Computed values

compound; space group; case; functional; remark; result
Mg-Ir-Ag compound Mg₆Ir₂Ag; P-3m1, trigonal; (11-20) surface plane, t_film = 6.8 Å; DFT-HSE06; doubtful: it includes the strain energy of another functional's geometry; surface energy 1.13 J/m2
Sc-Co-Sn compound ScCoSn₄; Fmmm, orthorhombic; substitutional Zn impurity at the Co site, 1 of 4 replaced; DFT-r2SCAN; doubtful; substitution energy 0.84 eV
Sn₃GeSi₂; Cm, monoclinic; -; PET-OMat-S (machine-learned potential); -; volume 28.4 Å³/atom
HfZrNb2Si2; I4mm; -; rev-vdW-DF2; -; density of states within about 0.2 eV of the Fermi level 0.466 states/eV per atom
calcium vanadium oxide CaV₄O₁₀; Pm, monoclinic; -; PBEsol+DMFT; -; "largest lasting moment of a d shell in the paramagnet 0.998 μB; largest instantaneous moment of a d shell 1.612 μB"
Ti-V-Pd compound Ti₂VPd₉; P4/mmm, tetragonal; neutral Pd antisite on the vanadium site, 48-atom supercell, referenced to the pure elements; DFT-r2SCAN; -; defect formation energy 0.69 eV
Mg2Cd3S4Se; Imm2; (010) surface, 8.2 Å film; HSE03; -; theoretical band gap 2.56 eV
ordered Mg₀.₅Cd₀.₅O; Pmmn, orthorhombic; neutral O vacancy (next to 2 Cd and 4 Mg), 32-atom supercell, referenced to the pure elements; DFT-r2SCAN; -; defect formation energy 4.77 eV